Computed values

[r2SCAN+rVV10] hydrogen-covered 4H-SiC(11-20), neutral B atom on Si's site, 1.07 nm² slab cell: average B–host bond length in the topmost atomic layer = 1.65 angstrom, average B–host bond length for B in the third atomic layer = 1.77 angstrom, mean length of the B atom's bonds to the host (in the fourth atomic layer) = 1.76 Å, mean length of the B atom's bonds to the host (in the fifth atomic layer) = 1.77 Å, mean length of the B atom's bonds to the host (in the top atomic layer, without that site's H) = 1.60 Å